Computed values

Calculations on a neutral vanadium-site vacancy (v_V) (14-fold site) in rhombohedral CrV₄ (R-3m, rhombohedral) (35-atom host supercell) with vdW-DF2 yield a D(E) averaged from about 0.4 eV below to about 0.4 eV above E_F of 1.393 states/eV per atom. With PBEsol, we obtain for a neutral In antisite on the Ni site (In_Ni) (site 1 of 2) in hexagonal SnInNi₆ (P-6m2, hexagonal) (24-atom host supercell) a D(E) averaged from about 0.4 eV below to about 0.4 eV above E_F of 0.747 states/eV per atom. With HSE06, we obtain for a neutral Ag vacancy in Au5AgSb (P4/mmm) (28-atom cell) a D(E) averaged from about 0.4 eV below to about 0.4 eV above E_F of 0.312 states/eV per atom. Calculations on a Co atom occupying a Pt lattice site (Co_Pt) in rhombohedral Sn₄Pt₂Mn (R-3m, rhombohedral) (site fraction 1/8) with PBEsol yield a D(E) averaged from about 0.4 eV below to about 0.4 eV above E_F of 0.414 states/eV per atom, a spin polarisation near the Fermi level of -12.66 %, a total spin moment m_s of the cell of 13.62 μB and a maximum site-projected spin moment of 3.435 μB. With r²SCAN, we obtain for CrSi (P4/nmm) a D(E) averaged from about 0.4 eV below to about 0.4 eV above E_F of 0.415 states/eV per atom. With SCAN+rVV10, we obtain for a neutral Pd antisite on the Zr site (Pd_Zr) (13-fold site) in tetragonal AgPdZr₄ (P4/mmm, tetragonal) (24-atom host supercell) a D(E) averaged from about 0.4 eV below to about 0.4 eV above E_F of 0.761 states/eV per atom. Calculations on tetragonal HfCo₂Si₂ (I4/mmm, tetragonal) with LDA yield a D(E) averaged from about 0.4 eV below to about 0.4 eV above E_F of 0.570 states/eV per atom. Calculations on a neutral Ga-site vacancy (v_Ga) (7-fold site) in orthorhombic Ga₆V₆Hf (Immm, orthorhombic) (26-atom host supercell) with PBEsol (remark: doubtful: it relaxed to a cell whose proportions differ from the given one's by over 8%) yield a D(E) averaged from about 0.4 eV below to about 0.4 eV above E_F of 0.836 states/eV per atom. With r²SCAN, we obtain for a neutral Sr-site vacancy (V_Sr) (site 1 of 2) in trigonal Ga₂TaSr₃O₉ (P-3m1, trigonal) (30-atom host supercell) a D(E) averaged from about 0.4 eV below to about 0.4 eV above E_F of 0.609 states/eV per atom. Calculations on a Pt atom occupying a Pd lattice site (Pt_Pd) (next to 10 Pd and 2 Te) in cubic Pd₇Te (Fm-3m, cubic) (14.3% Pt-doped) with HSE06 yield a D(E) averaged from about 0.4 eV below to about 0.4 eV above E_F of 0.802 states/eV per atom. With HSE06, we obtain for a Zn atom occupying an Au lattice site (Zn_Au) in tetragonal SnIn₂AgAu₂ (P-4m2, tetragonal) (site fraction 1/8) a D(E) averaged from about 0.4 eV below to about 0.4 eV above E_F of 0.313 states/eV per atom. Calculations on a neutral Ru-site vacancy (V_Ru) (next to 7 Al, 6 Ru and 1 Ta) in orthorhombic Al₅Ru₆Ta (Cmmm, orthorhombic) (36-atom host supercell) with HSEsol yield a D(E) averaged from about 0.4 eV below to about 0.4 eV above E_F of 0.442 states/eV per atom.